First-principles data

r2SCAN on r2SCAN+rVV10 geometries gives a C atom (in C4H10AlO3; bonded to 2 H, C and Al; one of 2 alike) of the adsorbed product of the step O-AlEt2* + O3 → O-AlEt(CH2CH2-OOOH)* (earlier: AlEt3 monomer binds at O-H and loses Et as C2H6) on hydroxylated α-Al2O3(0001), with 15.3 bridging OH per nm² (coverage 0.73 per nm²) (remark: the product may have lower forms) a Bader charge of C (ground state) of -0.63 e, a Bader charge of C (with the core hole, counting its charge) of -1.28 e, an adsorbate's gain of Bader electrons with the core hole (which overstates the charge transfer) of 0.11 and a range of the initial-state C 1s shifts over the like atoms (highest less lowest) of 0.16 eV.

r2SCAN on r2SCAN+rVV10 geometries gives a C atom (in C5H7O2; bonded to 3 H and C; one of 2 alike) of reacted acetylacetone (enol) (split into C5H7O2 (on Ti) and H (on O)) on bare rutile-phase TiO2 (110) substrate (coverage 0.87 per nm²) (remark: other products may be lower) a Bader charge of C (ground state) of -0.03 e, a Bader charge of C (with the core hole, counting its charge) of -1.13 e and an adsorbate's gain of Bader electrons with the core hole (which overstates the charge transfer) of 0.17.

r2SCAN on r2SCAN+rVV10 geometries gives a C atom (in CO; bonded to O, and to 4 W of the surface) of the adsorbed product of the step W(CO)5* → W(CO)4* + CO* (earlier: W(CO)6 dissociates at its bond to CO) on bare W(110) (coverage 0.88 per nm²) (remark: the product may have lower forms) a Bader charge of C (ground state) of 0.09 e, a Bader charge of C (with the core hole, counting its charge) of -0.53 e and an adsorbate's gain of Bader electrons with the core hole (which overstates the charge transfer) of 1.10.

r2SCAN on r2SCAN+rVV10 geometries predicts that a C atom (in C5H12AlO; bonded to 3 H and Al) of reacted AlMe2(OiPr) (split into C5H12AlO (on Ta) and H (on Ta)) on bare Ta(110) surface (coverage 0.81 per nm²) (remark: other products may be lower; a charge-transfer final state, so the main line may lie higher) has a Bader charge of C (with the core hole, counting its charge) of -1.36 e and an adsorbate's gain of Bader electrons with the core hole (which overstates the charge transfer) of 0.68.

r2SCAN on r2SCAN+rVV10 geometries gives a C atom (in a molecule with no bond to the surface; bonded to 3 H and C; one of 6 alike) of intact adsorbed W(NtBu)2(NMe2)2 on (101) face of alpha-cristobalite SiO2 carrying 4.9 hydroxyls per square nanometre as single silanols (coverage 0.61 per nm²) a Bader charge of C (ground state) of 0.04 e, a Bader charge of C (with the core hole, counting its charge) of -1.08 e, an adsorbate's gain of Bader electrons with the core hole (which overstates the charge transfer) of 0.05 and a range of the initial-state C 1s shifts over the like atoms (highest less lowest) of 0.38 eV.

r2SCAN on r2SCAN+rVV10 geometries predicts that a C atom (bonded to 3 H and N; one of 6 alike) of intact adsorbed SiH(NMe2)3 on pristine monoclinic HfO2(-111) (coverage 0.76 per nm²) has a Bader charge of C (ground state) of 0.33 e, a Bader charge of C (with the core hole, counting its charge) of -0.79 e, an adsorbate's gain of Bader electrons with the core hole (which overstates the charge transfer) of 0.14 and a range of the initial-state C 1s shifts over the like atoms (highest less lowest) of 0.37 eV.

r2SCAN on r2SCAN+rVV10 geometries gives a C atom (in C2H3O2; bonded to 3 H and C) of the adsorbed product of the step OH* + AcOH → OAc* + H2O on hydroxylated hexagonal La2O3(0001), with 10.0 OH per nm² (coverage 0.83 per nm²) (remark: one of several forms of this termination; the surface is metastable, as it has a lower form; the product may have lower forms) a Bader charge of C (ground state) of -0.04 e.

r2SCAN on r2SCAN+rVV10 geometries predicts that a C atom (bonded to O and Ru; one of 2 alike) of intact adsorbed RuCpEt(CO)2 on hydroxylated monoclinic ZrO2(-111), with 4.5 bridging OH per nm² (coverage 0.75 per nm²) has a Bader charge of C (ground state) of 0.95 e, a Bader charge of C (with the core hole, counting its charge) of 0.36 e and an adsorbate's gain of Bader electrons with the core hole (which overstates the charge transfer) of 0.11.

r2SCAN on r2SCAN+rVV10 geometries predicts that a C atom (bonded to H and 2 C; one of 2 alike) of intact adsorbed (1,5-cyclooctadiene)(ethylcyclopentadienyl)iridium on bare Ir(111) (coverage 0.63 per nm²) (remark: partly dissociated, with a bond stretched by over 18%; a charge-transfer final state, so the main line may lie higher) has a Bader charge of C (with the core hole, counting its charge) of -1.26 e and an adsorbate's gain of Bader electrons with the core hole (which overstates the charge transfer) of 0.83.

r2SCAN meta-GGA gives a beryllium-on-silicon substitution adjacent to a germanium-on-silicon substitution in 4H-SiC (4H polytype, charge -2, on the Si site with 4 C at 1.89 to 1.90 Å) a Bader charge of C (one atom 3.4 Å from the defect's centre) of -2.50 e, a Bader charge of Si (mean over 4 atoms 4.0 Å from the defect's centre) of 2.77 e and a Bader charge of Si (one atom 4.5 Å from the defect's centre) of 2.77 e.

r2SCAN on r2SCAN+rVV10 geometries gives a C atom (in CH3; bonded to 3 H, and to Si of the surface) of reacted Pt(MeCp)Me3 (split into C2H6Pt (on Ni and Si), C6H7 (on Ni and Si) and CH3 (on Si)) on clean NiSi(010) slab (Miller indices referred to the Pnma cell with b shortest) (coverage 0.89 per nm²) (remark: the thin slab distorts; the surface is metastable, as it has a lower form; other products may be lower) a Bader charge of C (ground state) of -0.74 e, a Bader charge of C (with the core hole, counting its charge) of -1.39 e and an adsorbate's gain of Bader electrons with the core hole (which overstates the charge transfer) of 0.60.

r2SCAN on r2SCAN+rVV10 geometries predicts that a C atom (in C8H13Pt; bonded to H, 2 C and Pt; one of 4 alike) of reacted Pt(MeCp)Me3 (split into C8H13Pt (on Ge) and CH3 (on Ge)) on clean (100) surface of germanium with p(2×2) ordering of buckled dimers (coverage 0.78 per nm²) (remark: other products may be lower) has a Bader charge of C (ground state) of -0.03 e, a Bader charge of C (with the core hole, counting its charge) of -1.22 e, an adsorbate's gain of Bader electrons with the core hole (which overstates the charge transfer) of 0.35 and a range of the initial-state C 1s shifts over the like atoms (highest less lowest) of 0.25 eV.

r2SCAN on r2SCAN+rVV10 geometries predicts that a C atom (bonded to 3 H and N; one of 2 alike) of intact adsorbed SiH3(NMe2) on clean TiN(100) (coverage 0.86 per nm²) has a Bader charge of C (ground state) of 0.36 e.

r2SCAN on r2SCAN+rVV10 geometries gives a C atom (bonded to H, 2 C and Pt) of intact adsorbed Pt(MeCp)Me3 on bare GaN(10-10) (coverage 1.01 per nm²) (remark: partly dissociated, with a bond stretched by over 18%; at best metastable, as a reacted form is lower) a Bader charge of C (ground state) of -0.08 e, a Bader charge of C (with the core hole, counting its charge) of -1.22 e and an adsorbate's gain of Bader electrons with the core hole (which overstates the charge transfer) of 0.23.

r2SCAN on r2SCAN+rVV10 geometries predicts that a C atom (in a molecule with no bond to the surface; bonded to 3 H and C; one of 3 alike) of intact adsorbed GaEt3 on Ru(0001) surface with a monolayer of hydrogen adsorbed at fcc hollow sites (coverage 0.99 per nm²) has a Bader charge of C (ground state) of 0.09 e, a Bader charge of C (with the core hole, counting its charge) of -1.08 e and an adsorbate's gain of Bader electrons with the core hole (which overstates the charge transfer) of 0.21.

r2SCAN meta-GGA predicts that a C atom (bonded to 1 Si at 1.99 Å and 5 Ti at 2.01 to 2.10 Å; bonded to the added Si; 2.0 Å into the electrode from the electrode's outer plane) at Si on Ti's site (in the electrode's outer plane) in a stack of Ti3AlC(001)/m-HfO2(001)/Ti3AlC(001) stack (remark: one small model of the interface; atoms move off their sites; the stack's own moments are left out) has a Bader charge of C (ground state) of -2.43 e.